Formula  Space group  System  Theory  Remark  Result
tetragonal MgBeSe2  No. 122  Se_i defect  r2SCAN with HSE06 band edges  further charges may be stable  unpaired electrons (charge +2) 0.00; unpaired electrons (charge 0) 0.00; unpaired electrons (charge -1) 1; unpaired electrons (charge -2) 0.00
La2GeI2  R-3m  Mg on La's site, in the growth that favours it most  r2SCAN+rVV10 with HSE06 band edges  further charges may be stable  formation energy with Fermi level at valence band top (charge -1) 1.68 eV
orthorhombic Sr3WN4  No. 31  Ce_Sr defect, site 4b at 0.24 0.33 0.5  r2SCAN with HSE06 band edges  further charges may be stable  transition level above valence band (+2/+1) 1.19 eV; transition level below conduction band (+2/+1) 1.94 eV; transition level above valence band (+1/0) 2.59 eV; transition level below conduction band (+1/0) 0.54 eV
InSiSe3  P-31m  Si vacancy  r2SCAN+rVV10 with HSE06 band edges  further charges may be stable  emission width at 300 K (hole capture at charge 0) 0.34 eV
Zn2Ti3O8  P4332  Nb on Ti's site  r2SCAN with HSE06 band edges  further charges may be stable  emission width at 300 K (hole capture at charge 0) 0.61 eV
rhombohedral Ba3Lu4O9  No. 155  V_O defect, site 9d at 0.55 0 0, in the growth that favours it most  r2SCAN with HSE06 band edges  further charges may be stable; The perfect crystal gains by a distortion that a defect or a carrier set off in another calculation, so it is probably unstable at 0 K, and these numbers are for the undistorted form; From another starting structure this defect rearranged the whole cell, so a lower form exists, its energies are upper limits, and its levels may be wrong  formation energy with Fermi level at valence band top (charge +2) -5.69 eV; formation energy with Fermi level at valence band top (charge +1) -2.72 eV; formation energy with Fermi level at valence band top (charge 0) 1.17 eV
(001) tetragonal AgCuIn2Te4 surface  No. 82  terminated by a half layer of Te over AgIn, from the bulk band edges  hybrid DFT (HSE06)  -  electron affinity 3.78 eV
(001) tetragonal Al2GeS surface  No. 122  terminated by a half layer of Al over GeS, from the bulk band edges  hybrid DFT (HSE06)  -  ionization potential 6.02 eV
(100) sulvanite copper niobium selenide surface  No. 215  terminated by a half layer of Cu over 2 Se  DFT (r2SCAN)  -  empty surface states below conduction bottom 0.12 eV; tensile surface stress averaged over directions 0.0 N/m
(100) cubic MnPd2As surface  No. 225  terminated by 2 Pd over MnAs  DFT (r2SCAN)  -  work function 4.72 eV
rhombohedral cadmium cyanamide (CdCN2)  No. 166  (11-20) slab, terminated by CdCN2 over CdCN2  DFT (r2SCAN)  -  outer atoms move out from slab middle (N) -0.04 Å; outer atoms move out from slab middle (Cd) -0.16 Å; outer atoms move out from slab middle (C) -0.02 Å
(11-20) hexagonal Mn3SbTe3 surface  No. 176  terminated by Te (out of MnTe) over Mn (out of MnTe), Mn (out of MnTe), Te, Te (out of MnTe) and Mn  r2SCAN+rVV10  -  work function 5.06 eV
(10-11) rhombohedral Ba3SrBiO6 surface  No. 148  terminated by a half layer of Bi over O and BaO  DFT (r2SCAN)  -  tensile surface stress averaged over directions 0.0 N/m
InSbSe  Pm  S on Se's site, site 1a at 0.6 0 0.86, in the growth that favours it most  r2SCAN+rVV10 with HSE06 band edges  -  formation energy with Fermi level at valence band top (charge 0) 0.06 eV
4H-silicon carbide  -  S_C–O_i complex  DFT (r2SCAN)  S_C–O_i(+2) is lower with its parts further apart  transition level above valence band (+2/0) 0.96 eV
(210) cubic ordered In0.75Ga0.25P surface  No. 215  terminated by a half layer of InGa over P, from the bulk band edges  DFT (r2SCAN)  -  electron affinity 3.97 eV
hexagonal lanthana  -  V_La–H_i complex  DFT (r2SCAN)  -  transition level above valence band (-2/-4) 3.36 eV
orthorhombic Cu2MgSiSe4  No. 31  H_i defect, in the growth that favours it most  r2SCAN with HSE06 band edges  -  formation energy with Fermi level in mid gap 1.72 eV
BiInSe3  R3m  Pb on Bi's site, in the growth that favours it most  r2SCAN+rVV10 with HSE06 band edges  -  formation energy with Fermi level in mid gap 0.08 eV
(110) orthorhombic GaNb3O9 surface  No. 26  terminated by 2 O over Ga and O, from the bulk band edges  hybrid DFT (HSE06)  -  ionization potential 8.49 eV
(010) monoclinic Ba2GeSe2S2 surface  No. 11  terminated by Se over Ba2GeS2, from the bulk band edges  r2SCAN+rVV10  -  ionization potential 5.54 eV
(10-1) monoclinic AgV3O8 surface  No. 11  terminated by a half layer of Ag over O  DFT (r2SCAN)  -  tensile surface stress averaged over directions -0.3 N/m
quartz-type germania  -  V_O defect  DFT (r2SCAN)  at or just beyond a band edge in HSE06  transition level above valence band (0/-1) 4.67 eV
(101) orthorhombic CaSi2B2O8 surface  No. 62  terminated by 2 O over Ca, from the bulk band edges  hybrid DFT (HSE06)  -  ionization potential 8.49 eV
orthorhombic BeSeO3·H2O  No. 19  C_O defect, site 4a at 0.21 0.83 0.88  r2SCAN with HSE06 band edges  -  unpaired electrons (charge -2) 0.00
(10-10) trigonal CaLa2Se3 surface  No. 164  terminated by Se (out of LaSe) over La (out of LaSe) and CaSe  r2SCAN+rVV10  -  work function 3.64 eV
anatase titanium dioxide  -  Zr_Ti defect, in the growth that favours it most  r2SCAN with HSE06 band edges  further charges may be stable  formation energy with Fermi level at valence band top (charge 0) 0.46 eV
CaMg3GeN4  Cm  N vacancy, site 2a at 0.73 0 0.33  r2SCAN with HSE06 band edges  further charges may be stable  transition level above valence band (+3/+2) 0.05 eV; transition level below conduction band (+3/+2) 2.27 eV; transition level above valence band (+2/+1) 0.33 eV; transition level below conduction band (+2/+1) 2.00 eV; transition level above valence band (+1/0) 2.30 eV; transition level below conduction band (+1/0) 0.02 eV
(0001) trigonal Mg3Ta6O11 surface  No. 164  terminated by a half layer of Mg over Mg and 3 O  DFT (r2SCAN)  -  surface energy 1.57 J/m²
orthorhombic FeAl6  No. 63  dilute Cu impurity  DFT (r2SCAN)  it replaces Al; with a chemical potential of 0.0 eV for the replaced atom  heat of solution from its element -0.47 eV
orthorhombic indium oxyfluoride (InOF)  No. 70  (001) slab, terminated by a half layer of F over O  DFT (r2SCAN)  -  outer atoms move out from slab middle (F) -0.12 Å
Cs3LiTi7O16  P1  F on O's site, site 1a at 0.15 0.44 0.23  r2SCAN with HSE06 band edges  further charges may be stable; Its formation energy is below zero at every Fermi level, so either the crystal takes up this defect in bulk, or a competing phase that would limit it isn't listed  emission width at 300 K (hole capture at charge 0) 0.67 eV